{"compound": "RuPtGaAl", "space_group": "#216", "method": "PBEsol", "volume [Å³/atom]": 13.7}
{"compound": "SrCu2", "space_group": "Fd-3m", "method": "HSE06", "remark": "doubtful: it includes the strain energy of another functional's geometry", "formation energy [eV/atom]": 0.11}
{"compound": "Na2LiRhH6", "space_group": "P-3m1", "method": "PET-OMat-S (machine-learned potential)", "volume [Å³/atom]": 11.7}
{"compound": "Al2BAs3", "space_group": "#119", "system": "(001) biaxial strain, ε = +0.75%", "method": "r2SCAN", "strain normal to the (001) plane [%]": -0.543}